Computed values

monoclinic ordered W$_{0.25}$Mo$_{0.75}$S$_{1.5}$Se$_{0.5}$ in Cm, No. 8, at 3 GPa by TASK => orientationally averaged effective hole mass (harmonic average) 0.634 mₑ
NaGe in Fd-3m by DFT (LDA) => volume 20 Å³/atom
rhombohedral Sn$_{2}$Ag$_{3}$Co$_{3}$ in R3m, No. 160, spins alternating (10-10) planes by DFT-PBE => total magnetic moment per atom 0.0 Bohr magnetons per atom
tetragonal Hf$_{3}$GeO$_{8}$ in P$\bar{4}$m2, No. 115, on the lattice of Hf3SnO8 by DFT-PBEsol => average distance from each atom to its closest neighbor 2.017 Å, ⟨d⟩ from the Ge site to its 4 NNs 1.987 Å